Formula & Symmetry & System & Functional & Remark & Result \\
\hline
InGaAs$_2$(100) surface & Pmn2$_1$, no. 31 & 16.5 Å film & PET-OMat-S (machine-learned potential) & - & surface energy 0.38 J/m² \\
Mn(111) surface & Fm-3m, no. 225 & 14.0 Å film & PBEsol & doubtful & mean distance to the nearest neighbour 2.386 Å; distance between the film's outermost nuclei 11.84 Å; shortest distance between two atoms 2.350 Å \\
rutile SnO$_2$ & P4$_2$/mnm, no. 136 & neutral Li interstitial, 24-atom cell, O-rich & PBE & doubtful: it includes the strain energy of another functional's geometry & defect formation energy -0.61 eV \\
HfZr$_2$CN$_2$ & P3m1, no. 156 & neutral Hf-on-Zr antisite (next to 3 C and 3 N), 24-atom cell, from the pure elements & PET-OMat-S (machine-learned potential) & - & defect formation energy -0.08 eV \\